1. Ti2CrSi6(0 0 1) slab (space group C222, No. 21), 6.4 Å slab: PBEsol (remark: doubtful) work function 3.44 eV
2. MoMn2Si (space group Fm-3m, No. 225), neutral manganese antisite on the silicon site, 32-atom supercell, referenced to the pure elements: PET-OMat-S (machine-learned potential) formation energy 1.23 eV
3. ordered W0.5Mo0.5SiC2 (space group P3m1, No. 156): PBEsol density of states within about 0.4 eV of the Fermi level 0.413 states/eV per atom
4. cesium chloride (CsCl), (001)-cut slab, ca. 14 Å thick, outermost cesium exchanged for silver: HSE06 electron affinity 4.31 eV
5. Co2HfSi2 (space group I4/mmm, No. 139), neutral vacancy on the hafnium sublattice, 25-atom supercell: LDA density of states within about 0.4 eV of the Fermi level 0.543 states/eV per atom
6. ordered NiGe0.5Si0.5(1 0 0) slab (space group P2_1, No. 4), 4.6 Å slab: PBEsol mean distance to the nearest neighbour 2.328 Å, distance between the film's outermost nuclei 3.203 Å, shortest distance between two atoms 2.268 Å
7. InAlO2 (space group P63/mmc), Pb substituting for In, 1 in 8: PBEsol lattice constant a 2.917 Å, lattice constant c 12.94 Å, mean distance from the doped site to its 2 nearest neighbours 2.354 Å, change in volume per atom 1.768 %
8. RbAgIn2Br8 (space group P-1, No. 2): r2SCAN mean distance from Ag to its 6 nearest neighbours 3.108 Å
9. Y3ScIn4Al4N12 (space group P3m1, No. 156), neutral vacancy on the indium sublattice (site 1 of 2), 24-atom supercell: PBE (remark: doubtful: the moment doesn't fit the electron count, so bands are partly filled on this k-mesh) net spin moment of the cell 2.748 μB, largest spin moment on one atom 0.371 μB
10. ordered In0.75Ga0.25Te0.25Se0.75 (space group Cm, No. 8), isolated sheet, 1L: PBE+D3(BJ) mean distance to the nearest neighbour 2.623 Å, height between the outermost atoms 5.535 Å, lattice constant a 4.023 Å, lattice constant b 6.965 Å
11. CuPt-ordered Ga0.5Al0.5As(11-20) slab (space group R3m, No. 160), 8.0 Å slab: PBEsol mean distance to the nearest neighbour 2.445 Å, distance between the film's outermost nuclei 6.558 Å, shortest distance between two atoms 2.431 Å
12. NbRh, (110)-cut slab, ca. 8 Å thick, outermost rhodium exchanged for cobalt: LDA net magnetic moment 0.00 μB per atom